Computed values

a cluster of 4 W atoms on the bare GaN(10-10) surface was studied in r2SCAN+rVV10 (remark: this method missed its lab check; reactions weren't searched for, so a lower one may exist), where its relative energy of the surface-bond-cleaving geometry versus the lowest-lying intact geometry equals -1.84 eV.

the dissociation of gaseous IrCl3(OH) into IrCl3 and OH was studied in CCSD(T)//ωB97X-D3(BJ) (remark: not checked against measurements), where its BDE at 0 K equals 2.49 eV.

Within DFT (PBEsol), polar orthorhombic (Pca21) ZrO2 with Y on 3.12% of the cation sites, Ga on 3.12% of the cation sites and compensating vacancies on 1.56% of the O sites (stress-free, one quasi-random Zr30YGaO63 cell, single domain, axis 1 the long one and 3 along the polarization as counted from fluorite) (remark: not checked against measurements) is found to have an e33 of -1.26 C m⁻², an e31 of -1.06 C m⁻², an e32 of -1.55 C m⁻², an e15 of -0.13 C m⁻² and an e24 of 0.82 C m⁻².

The Si_{Hf} defect in HfSi in Pnma, No. 62 was studied in RPBE + defect scattering theory (remark: not checked against measurements; only the initial slope, as a whole at.% may add far less; spin-orbit coupling would change it), where its Tr(Δρ0)/(3c) (c → 0) equals 48.3 μΩ cm per at.%.

Within ωB97M-V//r2SCAN+rVV10, an inhibitor layer of butylsilane (bound by SiH3(nBu) + H* → SiC4H11* + H2) on amorphous Al2O3 film surface with an areal OH density of 7.2/nm² (1.11 nm² periodic slab model) (remark: r2SCAN+rVV10 missed its lab check on layers' densities and losses; one patch of a glass that a learned potential made; sensitive to the site; the slab has a lower form) is found to have a differential reaction energy per molecule between coverages of 0 and 0.9 nm⁻² of -1.60 eV, a differential reaction energy per molecule between coverages of 0.9 and 1.8 nm⁻² of -1.63 eV, a differential reaction energy per molecule between coverages of 1.8 and 2.7 nm⁻² of -1.22 eV and a differential reaction energy per molecule between coverages of 2.7 and 3.6 nm⁻² of -1.14 eV.

the gas-phase dissociation MeNH2 → NHMe + H (parent molecule: methylamine) was studied in CCSD(T)//ωB97X-D3(BJ) (remark: not checked against measurements), where its BDE at 0 K equals 4.21 eV.

Ga on Ti's site in rutile TiO2 in P42/mnm (charge -1, atom: O with 2 Ti at 1.90 to 1.94 Å and 1 Ga at 1.97 Å, 2.0 Å from the defect) was studied in r2SCAN meta-GGA, where its net Bader charge on O in the ground state equals -1.19 e and its defect-induced change in the Bader charge on oxygen equals -0.02 e.

Within r2SCAN meta-GGA, an O atom (bonded to 2 In and 1 Ga; 3.74 Å from the defect) at interstitial H (charge -1; as H on metal; nearest metals Ga at 1.5 Å, Ga at 2.5 Å, Ga at 2.6 Å, Zn at 3.2 Å and Ga at 3.4 Å) in InGaZnO4 in a low-density amorphous state at 5.53 g/cm³ (remark: such values missed their lab check; a learned potential made the glass; usually not the lowest form at this charge; includes a lasting rearrangement of the glass) is found to have a nuclear quadrupole coupling constant C_Q of ¹⁷O of 5.32 MHz and a η (EFG) of 0.48.

the third intermediate in the aqueous cleavage of the Si-O bond of Si(CH3)(OH)2-OH (a cluster model of a low-k organosilicate) by HF2⁻ (3 further explicit waters, etchant at 1 mol/L, associative path; at this point: adduct) was studied in ωB97M-V/SMD//B3LYP-D4, where its Wiberg bond index (WBI) for the Si-O bond to the departing group equals 0.31, its central Si atomic charge (IAO) equals 1.83 e, its net atomic charge of the leaving O from IAO population analysis equals -0.74 e and its Wiberg index of the Si–F bond just formed equals 0.50.

Within LAK on r2SCAN geometries, an O atom (bonded to 2 In and 1 Ga; 3.04 Å from the defect) at interstitial H (charge -1; as H on metal; nearest metals In at 1.9 Å, In at 2.3 Å, In at 2.9 Å, Ga at 3.1 Å and Ga at 3.4 Å) in In-Ga-Zn oxide (amorphous, 10:1:1 metal atomic ratio) (remark: such values missed their lab check; a learned potential made the glass; usually not the lowest form at this charge) is found to have a nuclear quadrupole coupling constant C_Q of ¹⁷O of 4.38 MHz.

gaseous TaO (name: tantalum monoxide) was studied in ωB97X-D3(BJ), where its d(Ta–O) equals 1.683 Å.

Within ωB97M-V//ωB97X-D3(BJ), the gas-phase dissociative ionization e⁻ + RuCpCl → RuCp⁺ + Cl + 2 e⁻ (remark: not checked against measurements) is found to have a 0 K thermochemical limit for the reaction of 10.58 eV.

Within rev-vdW-DF2, an ordered monolayer of the thiol C8H18S (R-SH → RS* + ½ H2, R = octyl) on bare (100)-oriented copper surface (remark: this kind of calculation missed its lab check; without the metal adatoms that real thiolates bind) is found to have a surface coverage that minimizes the energy per molecule (out of 3.94, 4.51 and 5.26) of 3.94 molecules/nm².

C on O's site next to Si on Hf's site in monoclinic HfO2 in P21/c (in its lowest form at each charge) was studied in HSE06 hybrid DFT (remark: not checked against measurements), where its Ω_rel for q = +3 with EF at the valence-band maximum equals 1.0 Å³ and its V_rel (q = +3, EF = CBM) equals 1.2 Å³.

Within RPBE + transition-state theory with r2SCAN vibrations, Zr4Al3 in P6/mmm, No. 191 (0.2 atomic percent excess zirconium) (remark: the same calculation in r2SCAN missed its lab check on diffusion in compounds; leaves out a mechanism that could be faster; a lower path may exist) is found to have an Arrhenius activation energy of the basal-plane mass-transport diffusion coefficient of Zr (not the tracer coefficient) at 300 °C of 2.18 eV, a log10 D of Zr (D in cm²/s, net transport, not tracer) at 100 °C, perpendicular to the c axis of -35.5, a log10 D of Zr (D in cm²/s, net transport, not tracer) at 300 °C, perpendicular to the c axis of -25.2 and a log10 D of Zr (D in cm²/s, net transport, not tracer) at 400 °C, perpendicular to the c axis of -22.4.

Within PBE0-D3(BJ)//ωB97X-D3(BJ), gas-phase negative ion formation via e⁻ + FeCl2(CO)4 → FeCl(CO)4⁻ + Cl (remark: not checked against measurements; the double hybrid and the other functionals disagree) is found to have a 0 K thermochemical limit for the reaction of -0.08 eV.

Within rev-vdW-DF2, TiCl4 adsorbed on θ-TaN(0001) terminated by a complete layer of NH at the sites of the next N (coverage 1.12 × 10¹⁴ cm⁻², molecular state) (remark: not checked against measurements; an idealized termination) is found to have an E_slab+ads − E_slab − E_ads,free of -0.76 eV.

the surface reaction SiClF3* → SiF3* + Cl* on the Si-terminated PtSi(011) surface (axes b < a < c) was studied in harmonic transition-state theory on optB88-vdW//rev-vdW-DF2 (remark: the same calculation in rev-vdW-DF2 missed its lab check on barriers), where its log10 of the rate constant of the forward reaction in s⁻¹ at 200 °C equals 6.2, its log10 of the rate constant of the forward reaction in s⁻¹ at 300 °C equals 7.2, its log10 of the rate constant of the forward reaction in s⁻¹ at 400 °C equals 8.0, its log10(k_rev/s⁻¹) at 300 °C, per site at unit coverages equals -3.5 and its log10 of the reactive sticking coefficient at 300 °C equals -5.6.

Within HSE06 ΔSCF on r2SCAN+rVV10 geometries, an I atom (bonded to Si; one of 3 alike) of intact adsorbed SiI4 on bare Si(100), with buckled dimers (p(2×2)) (coverage 0.85 per nm²) (remark: its lab check passed, but had no case like this; at best metastable, as a reacted form is lower; less sure, as electrons probably drifted into a level that the hole pulls down) is found to have an I 3d5/2 core ionization energy (relative to the vacuum level of the surface with no adsorbate, calibrated using one experimental peak) of 625.37 eV.

Within r2SCAN + transition-state theory with r2SCAN vibrations, the Cu_{i} defect in CuAl2 in I4/mcm, No. 140 (remark: this method missed its lab check on diffusion in compounds) is found to have a lg D of the migrating defect in the [001] direction (c axis), D in cm² s⁻¹, 300 °C of -7.6.

Within harmonic transition-state theory on r2SCAN+rVV10//rev-vdW-DF2, the reaction RuO(C2H4)F3* → RuOF3* + C2H4* on Ru(0001) (remark: the same calculation in rev-vdW-DF2 missed its lab check on barriers; only an estimate, as no saddle converged; further bonds break past the saddle) is found to have a log10 of the rate constant of the forward reaction in s⁻¹ at 200 °C of 9.5, a log10 of the rate constant of the forward reaction in s⁻¹ at 300 °C of 10.2, a log10 of the rate constant of the forward reaction in s⁻¹ at 400 °C of 10.6 and a log10(k_rev/s⁻¹) at 300 °C, per site at unit coverages of 5.3.

a 5-layer stack of WS2 in AbA BcB CaC BcB CaC stacking (sites labeled bottom to top, uppercase for anions and lowercase for cations) was studied in HSE06 on r2SCAN+rVV10 geometries (remark: not checked against measurements), where its average electrostatic potential at the atoms of layer 2 relative to those of layer 1 (layers numbered from the bottom) equals -41.7 mV, its average electrostatic potential at the atoms of layer 3 relative to those of layer 2 (layers numbered from the bottom) equals -48.8 mV, its average electrostatic potential at the atoms of layer 4 relative to those of layer 3 (layers numbered from the bottom) equals 48.5 mV and its average electrostatic potential at the atoms of layer 5 relative to those of layer 4 (layers numbered from the bottom) equals -54.3 mV.

The (Y_{Zr} + H_{i}) complex in m-ZrO2 (charge 0, C1 symmetry, local vibrational mode: the 2nd highest of 2, a bend or wag of H across its bond to O) was studied in r2SCAN meta-GGA, where its kinetic energy distribution (KED) fraction for the H atom in the defect equals 0.85 and its normalized kinetic energy distribution (KED) weight in the mode for a neighboring O atom 0.97 Å away from the defect's H equals 0.07.

the aqueous reaction H2O + Si(OH)3(OGa(OH)2(H2O)) → Si(OH)4 + Ga(OH)3(H2O) (undissociated molecules at 1 mol/L in pure water, no explicit solvent) was studied in ωB97M-V/C-PCM//B3LYP-D4 (remark: checked against only a few measurements), where its ΔG_rxn at 25 °C equals 16.5 kJ/mol.